DFT results

PBEsol predicts that the (110) facet of AuCuHfZn [F-43m, no. 216] (6.7 Å thick) has a work function φ of 4.29 eV.

HSE06 predicts that a (110) film of FeInZr2 (approximately 9 Å thick, indexed in the ordered unit cell, with Ga on the outermost In sites) has a work function φ of 4.05 eV.